Simulation summary

B2GP-PLYP-D3(BJ)//ωB97X-D3(BJ) predicts that the gas-phase dissociative electron attachment e⁻ + Nb(NtBu)(NEt2)3 → Nb(NEt2)3⁻ + NtBu (remark: not checked against measurements; the double hybrid and the other functionals disagree) has a thermodynamic threshold energy at 0 K of 6.00 eV.
B2GP-PLYP-D3(BJ)//ωB97X-D3(BJ) predicts that the SnHBr2⁻ + Br dissociation channel of electron attachment to an isolated SnHBr3 molecule (remark: not checked against measurements) has a thermodynamic threshold energy at 0 K of -0.16 eV.
B2GP-PLYP-D3(BJ)//ωB97X-D3(BJ) predicts that the SF3⁻ + Br dissociation channel of electron attachment to an isolated SF3Br molecule (remark: not checked against measurements) has a thermodynamic threshold energy at 0 K of -1.24 eV.
B2GP-PLYP-D3(BJ)//ωB97X-D3(BJ) predicts that the gas-phase dissociative electron attachment e⁻ + SnO(OH)2 → SnO(OH) + OH⁻ (remark: not checked against measurements) has a thermodynamic threshold energy at 0 K of 1.28 eV.
PBE0-D3(BJ)//ωB97X-D3(BJ) gives the gas-phase dissociative ionization e⁻ + In(NMe2)2 → In(NMe2)⁺ + NMe2 + 2 e⁻ (remark: not checked against measurements) a thermodynamic threshold energy at 0 K of 7.34 eV.
r2SCAN-D4//ωB97X-D3(BJ) gives the gas-phase dissociative electron attachment e⁻ + GeMe2(OMe)2 → GeMe2(OMe)⁻ + OCH3 (remark: not checked against measurements) a thermodynamic threshold energy at 0 K of 2.32 eV.
ωB97M-V//ωB97X-D3(BJ) gives the gas-phase dissociative ionization e⁻ + Rh(EtCp)(C2H4)2 → Rh(EtCp)(C2H4) + C2H4⁺ + 2 e⁻ (remark: not checked against measurements) a thermodynamic threshold energy at 0 K of 11.80 eV.
B2GP-PLYP-D3(BJ)//ωB97X-D3(BJ) predicts that O⁻ formation from gaseous PtOBr by electron-induced ion-pair dissociation, leaving PtBr⁺ (remark: not checked against measurements; a ground state's spin is unsure) has a thermodynamic threshold energy at 0 K of 11.76 eV.
ωB97M-V//ωB97X-D3(BJ) predicts that the gas-phase dissociative ionization e⁻ + W(NH2)3 → W(NH2)2⁺ + NH2 + 2 e⁻ (remark: not checked against measurements) has a thermodynamic threshold energy at 0 K of 10.65 eV.
r2SCAN-D4//ωB97X-D3(BJ) gives H⁻ formation from gaseous AlH(OH)2 by electron-induced ion-pair dissociation, leaving Al(OH)2⁺ (remark: not checked against measurements; a structure keeps a stray imaginary mode) a thermodynamic threshold energy at 0 K of 10.19 eV.
B2GP-PLYP-D3(BJ)//ωB97X-D3(BJ) gives the gas-phase dissociative ionization e⁻ + i-C3F7OCH3 → CH3OC(CF3)2⁺ + F + 2 e⁻ (parent molecule: heptafluoroisopropyl methyl ether) (remark: this method's mean absolute error is over its lab check's limit) a thermodynamic threshold energy at 0 K of 12.75 eV.
PBE0-D3(BJ)//ωB97X-D3(BJ) gives the gas-phase dissociative electron attachment e⁻ + tBuBr → tBu + Br⁻ (parent molecule: tert-butyl bromide) (remark: not checked against measurements) a thermodynamic threshold energy at 0 K of -0.42 eV.